formula	space group	method	unscreened free-electron (Drude) plasma energy [eV]	smallest principal Drude plasma energy ħω_p [eV]	lowest volume plasmon energy E_p [eV]	plasmonic figure of merit −ε′/ε″ at 633 nm	solar absorptance of an opaque sample [%]	daylight transmittance of a 10 nm film [%]
SrCuZn2Ga	Imm2, no. 44	DFT-r2SCAN	5.80	4.99	11.99	0.76	27	26